PBEsol (partly with r2SCAN force constants) + T-matrix and Boltzmann transport gives a silicon dopant on a nitrogen site (Si_{N}) in BN (F-43m) (q = -1, defect density 1×10²⁰ cm⁻³, RTA at 300 K, without phonon-carrier scattering) (remark: the same calculation in r2SCAN missed its lab check on dopants that give free carriers; the defect's scattering is probably a little low) a phonon frequency (below which 50% of the heat is carried) of 7.2 THz and a phonon mean free path (below which 50% of the heat is carried) of 460 nm.

HSE06 ΔSCF on r2SCAN geometries predicts that an In atom (with a share of the trapped electrons; neighbours O at 2.12, 2.13, 2.14 and 2.18 Å; nearest metal In at 3.08 Å; 1.67 Å from the defect) at an O vacancy (charge 0; the missing O was bonded to 2 In and 1 Ga; nearest metals In at 1.7 Å, In at 1.8 Å, Ga at 2.4 Å, Ga at 3.5 Å and In at 3.7 Å) in InGaZnO4 quenched into the amorphous state at 270 K ps⁻¹ (remark: not checked against measurements; a learned potential made the glass; includes a lasting rearrangement of the glass) has a core-level In 3d binding-energy shift (relative to its element's mean in the defect-free film) of -0.18 eV.

transition-state theory on rev-vdW-DF2//r2SCAN+rVV10 predicts that the reaction Hf(NMe2)4 → C8H23HfN4* + H* (by C-H scission; Hf(NMe2)4 = tetrakis(dimethylamido)hafnium) at a full inhibitor layer of bis(dimethylamino)dimethylsilane (bound by SiMe2(NMe2)2 → SiC6H17N2* + ½ H2; 1.2 per nm²) on bare Pt(111) (1.67 nm² cell, gas at 10 Pa) (remark: not checked against measurements; an unconfirmed saddle; assumes that the H is carried off; other bonds change too; with estimated vibrations) has a log10 of the net rate per site in s⁻¹, ignoring competing reactions (150 °C) of -1.1, a log10 of the net rate per site in s⁻¹, ignoring competing reactions (250 °C) of -2.1 and a log10 of the net rate per site in s⁻¹, ignoring competing reactions (350 °C) of -2.7.

r2SCAN+rVV10 gives one Ne atom in glassy Si4O5N2 (bottleneck of one supercell, Si7N2O5 ring, centered 2.11 Å from the nearest atom of the pristine host, shortest guest–host distance 2.31 Å for Ne···N) (remark: not checked against measurements; a learned potential made the glass; the barrier is only a lower bound for its path; the top is approximate, as no saddle converged) a barrier to permeation (highest point of the easiest path through the glass, relative to the free gas) of 0.95 eV, a barrier to diffusion (highest point of the easiest path through the glass, relative to the lowest site) of 1.10 eV and a zero-point correction to the barrier to permeation of 0.03 eV.

harmonic transition-state theory on RPBE//rev-vdW-DF2 predicts that SiCl3CH3* → CH3* + SiCl3* on Mo(110) (remark: the path may rise further; only an estimate, as no saddle converged; further bonds break past the saddle; the reactant is unbound in this method, so this means little) has a log10 of the forward rate constant in s⁻¹ (200 °C) of 9.6, a log10 of the forward rate constant in s⁻¹ (300 °C) of 10.0 and a log10 of the forward rate constant in s⁻¹ (400 °C) of 10.3.

rev-vdW-DF2 predicts that c-CH2CH2CH2CHCH/Co(0001) has a shortest bond from adsorbate C to surface Co of 2.06 Å, a shortest bond from adsorbate H to surface Co of 1.83 Å and a longest C-C bond length within the adsorbate of 1.54 Å.

RPBE-D3//r2SCAN+rVV10 gives HfI4 adsorbed on diamond(100)-(2×1) with one H on each dimer atom (molecularly adsorbed at 0.99 per nm²) (remark: not checked against measurements) an adsorption energy (negative if bound) of -0.53 eV.

transition-state theory on optB88-vdW//r2SCAN+rVV10 predicts that the reaction APTES → C9H22NO3Si* + H* (by C-H scission; APTES = (3-aminopropyl)triethoxysilane) on bare Ru(0001) (1.01 nm² cell, gas at 10 Pa) (remark: r2SCAN+rVV10 missed its lab check on sticking probabilities; crowded by its periodic images; with estimated vibrations) has a log10 of the net rate per site in s⁻¹, ignoring competing reactions (150 °C) of 4.2, a log10 of the net rate per site in s⁻¹, ignoring competing reactions (250 °C) of 4.2, a log10 of the net rate per site in s⁻¹, ignoring competing reactions (350 °C) of 4.2 and a log10 of the net rate per site in s⁻¹, ignoring competing reactions (450 °C) of 4.1.

harmonic transition-state theory on r2SCAN+rVV10//rev-vdW-DF2 predicts that the reaction CCCHO* → CCCO* + H* on Cu(111) (remark: the same calculation in rev-vdW-DF2 missed its lab check on barriers) has a log10 of the forward rate constant in s⁻¹ (200 °C) of 1.5, a log10 of the forward rate constant in s⁻¹ (300 °C) of 3.5, a log10 of the forward rate constant in s⁻¹ (400 °C) of 5.0 and a log10 of the backward rate constant in s⁻¹ (300 °C, per site at unit coverages) of 5.8.

PBEsol on r2SCAN+rVV10 geometries gives a free-standing (100) film of 8 cation layers cut from tetragonal (P42/nmc) ZrO2 (indexed on a 3.6 × 3.6 × 5.2 Å cell, with 3 × (O replaced by NH) on each face per 37 Å² cell) (remark: not checked against measurements; it may have no barrier to the lower form; sensitive to the arrangement of H; only metastable) a magnitude of the difference between its faces' vacuum levels of 0.09 eV.

DFT-r2SCAN predicts that Ti3Ni4 (R-3) (r2SCAN structure) has a product ρλ of resistivity and mean free path (constant mean free path, along a) of 20.4 ×10⁻¹⁶ Ω m², a product ρλ of resistivity and mean free path (constant mean free path, along c) of 13.0 ×10⁻¹⁶ Ω m² and a product ρλ of resistivity and mean free path (constant mean free path, from the conductivity's mean over directions) of 17.1 ×10⁻¹⁶ Ω m².

rev-vdW-DF2 gives cyclo[C(CH3)(SiI)CHCHCHCH]* → cyclo[C(CH3)(Si)CHCHCHCH]* + I* on Si-terminated PtSi(011) (b < a < c) (remark: this method missed its lab check; the saddle has no imaginary mode on a rigid slab) an activation barrier from the adsorbed reactant of 0.05 eV.